compound	case	theory	remark	result
5-cation-layer free-standing (111) slab of cubic P4̄3m HfO₂	2 O replaced by 2 F apiece on each surface per 44 Å² cell	one-shot HSE06 on r2SCAN+rVV10 orbitals and geometries	not checked against measurements	ΔE_bulk of the parent phase relative to the m-phase (P21/c) 184.8 meV per cation
perovskite-phase SrHfO₃ with 2 lanthanum substituted for strontium and 1 strontium vacancy for every 8 formula units	lowest-energy configuration found, zero stress, space group Pm, pseudocubic axes with a ≤ b ≤ c	DFT-LDA	the same calculation in r2SCAN+rVV10 missed its lab check	soft-mode frequency (E ∥ a) 91 1/cm; soft-mode wavenumber along b 131 1/cm; frequency of the c-polarised soft phonon 223 1/cm; proportion of the ionic dielectric response along a arising from the soft phonon 0.12; ratio of the soft-mode dielectric strength to the ionic permittivity along b 0.13; relative weight of the soft mode in the phonon part of the permittivity (E ∥ c) 0.11